an adlayer of CH3 on Mo(110), 1.12 nm² cell
functional: rev-vdW-DF2
work function Φ at 7.1 nm⁻²: 3.70 eV
average QTAIM (Bader) charge per adsorbate at 7.1 nm⁻²: -0.49 e
work function Φ at 8.9 nm⁻²: 3.81 eV
average QTAIM (Bader) charge per adsorbate at 8.9 nm⁻²: -0.47 e
work function Φ at 9.8 nm⁻²: 3.77 eV
average QTAIM (Bader) charge per adsorbate at 9.8 nm⁻²: -0.47 e

pseudomorphic Pt on Rh(100), 1 monolayer
functional: r²SCAN+rVV10
vacuum level relative to the Fermi level: 5.67 eV
nearest-neighbour distance between first-layer atoms and substrate Rh atoms: 2.70 Å
atoms-in-molecules (AIM) charge per atom of the first layer: -0.16 e
magnitude of the Hirshfeld spin population N↑ − N↓ per atom in the top layer: 0.00 μB
top-layer d-band centroid relative to the Fermi energy: -2.56 eV

NH(ads) layer on ZrSi<sub>2</sub>(021) (Si-term., c < a < b), slab cell with a surface area of 0.92 nm²
functional: rev-vdW-DF2
remark: the surface itself rearranges; at best metastable in rev-vdW-DF2
work function Φ at 18.6 nm⁻²: 5.59 eV
average QTAIM (Bader) charge per adsorbate at 18.6 nm⁻²: -1.37 e

NiSi<sub>2</sub> (nickel disilicide) in Fm-3m, free-standing 1.24 nm thick (111) film, 12 atomic planes, both surfaces ending in Si 0.78 Å above the adjacent Ni plane as cut, ordered O overlayer adsorbed on the upper surface at a coverage of 8 atoms nm⁻²
functional: DFT-r2SCAN
remark: this method missed its lab check on elements' work functions
(Φ<sub>top</sub> + Φ<sub>bottom</sub>)/2: 5.53 eV

an adlayer of acac on Al/Ir-terminated IrAl(110), 1.79 nm² cell, acac: acetylacetonate
functional: rev-vdW-DF2
work function Φ at 0.6 nm⁻²: 4.63 eV
average QTAIM (Bader) charge per adsorbate at 0.6 nm⁻²: -1.27 e
work function Φ at 1.1 nm⁻²: 4.25 eV
average QTAIM (Bader) charge per adsorbate at 1.1 nm⁻²: -1.32 e
work function Φ at 1.7 nm⁻²: 4.35 eV
average QTAIM (Bader) charge per adsorbate at 1.7 nm⁻²: -1.68 e

Al<sub>3</sub>Sc (scandium trialuminide) in Pm-3m, free-standing 0.92 nm diameter [100] nanowire, 16 atoms/cell, cell formula Al<sub>12</sub>Sc<sub>4</sub>
functional: DFT-r2SCAN
remark: this method missed its lab check on elements' work functions
workfunction ϕ: 3.74 eV

an adlayer of Cp on Si/Ti-terminated C54-TiSi2(131) (axes a < b < c), 1.11 nm² cell
functional: rev-vdW-DF2
remark: a forced packing, past saturation
work function Φ at 4.5 nm⁻²: 4.00 eV
average QTAIM (Bader) charge per adsorbate at 4.5 nm⁻²: -0.60 e
work function Φ at 5.4 nm⁻²: 3.74 eV
average QTAIM (Bader) charge per adsorbate at 5.4 nm⁻²: -0.68 e

O/Cu(110) with 1.4 O atoms nm⁻² adsorbed on the originally clean surface, 0.72 nm² slab cell
functional: r²SCAN+rVV10
remark: this method missed its lab check on level shifts
vacuum level relative to the Fermi level: 4.75 eV
shift in work function (ΔΦ) caused by the surface modification: 0.21 eV

TiN (titanium mononitride) in Fm-3m, free-standing 0.42 nm thick (100) film, thickness of 2 atomic planes
functional: PBEsol on rescaled r²SCAN geometries
remark: this method missed its lab check on elements' work functions
workfunction ϕ: 2.64 eV

CO(ads) layer on hex-MoSi<sub>2</sub>(10-11) (Si-term.), slab cell with a surface area of 1.07 nm²
functional: rev-vdW-DF2
remark: the surface itself rearranges
work function Φ at 11.2 nm⁻²: 6.27 eV
average QTAIM (Bader) charge per adsorbate at 11.2 nm⁻²: -0.68 e

Ta in Im-3m, free-standing 1.06 nm diameter [100] nanowire, 16 atoms per repeat
functional: RPBE on rescaled r²SCAN geometries
remark: this method missed its lab check on elements' work functions; run without spin, though it may be magnetic
workfunction ϕ: 3.88 eV

H/Ru(0001) with 4.0 H atoms nm⁻² adsorbed on the originally clean surface, 0.76 nm² slab cell
functional: rev-vdW-DF2//r²SCAN+rVV10
remark: r2SCAN+rVV10 missed its lab check on level shifts
vacuum level relative to the Fermi level: 5.25 eV
shift in work function (ΔΦ) caused by the surface modification: 0.02 eV